Computed values

Y3Co2Ni (110) surface (#123), 9.4 Å film / DFT-PBEsol / surface energy per unit area 1.36 J/m^2
Ta3Mo5 (100) surface (#139), 4.5 Å film / SevenNet-0 (machine-learned potential) / surface energy per unit area 2.35 J/m^2
BiSF (#62), neutral F_i defect, 24-atom cell, from the pure elements / r²SCAN+D3(BJ) / defect formation energy -0.49 eV
MgSb2P2O10 (#1), C_P defect (site 1 of 2), 1 in 6 / DFT-PBEsol (remark: doubtful: it relaxed to a cell whose proportions differ from the given one's by over 8%) / substitution energy E_sub 4.74 eV